Hf(NEtMe)4 adsorbed on hydroxylated monoclinic HfO2(-111), with 2.3 terminal OH and 2.3 bridging OH per nm², coverage 0.76 per nm², intact by r2SCAN+rVV10 => minimum N-Hf distance between adsorbate N and surface Hf 2.38 angstrom, minimum Hf-O distance between adsorbate Hf and surface O 2.15 angstrom, closest H···N hydrogen-bonding contact, surface O-H as donor 1.92 angstrom, largest Hf-N bond length change upon adsorption 0.320 angstrom, largest C-N bond length change upon adsorption 0.045 angstrom, largest C-H bond length change upon adsorption -0.019 angstrom